* Li2Pd7Pt5Cd2 in No. 121: PBE (remark: doubtful: it includes the strain energy of another functional's geometry) energy of mixing ΔE_mix (reference states: LiPt6Cd and LiPd6Cd, both in space group P4/mmm) -9.056 meV per atom